| formula | symmetry | case | method | result |
|---|---|---|---|---|
| AgAlO2 | P63/mmc | - | r²SCAN0 | theoretical smallest direct gap 5.232 eV |
| CsClF6 | R-3m, #166 | uniaxial strain ∥ [11-20]: +1% | r²SCAN+rVV10 | theoretical smallest direct gap 3.579 eV |
| Zn2CdMg2Se5 | Imm2, #44 | - | DD-r²SCANH | theoretical smallest direct gap 3.087 eV |
| Sc4TiO8 | C2/m | -1.5% biaxial strain in the (010) plane | HSE06 | theoretical smallest direct gap 4.638 eV; energy relative to the unstrained cell 4.725 meV/atom; mean in-plane stress, positive in tension -4.227 GPa |